Computed values

[HSE06 on r²SCAN geometries] amorphous InGaZnO4 generated with a cooling rate of 270 K/ps, O atom (bonded to 2 In and 1 Ga; 2.74 Å from the defect) at an O vacancy (charge 0; the missing O was bonded to 2 In and 1 Ga; nearest metals Ga at 1.6 Å, In at 1.7 Å, In at 2.5 Å, In at 3.5 Å and In at 3.5 Å) (remark: such values missed their lab check; a learned potential made the glass): NQCC C_Q for ¹⁷O = 3.73 MHz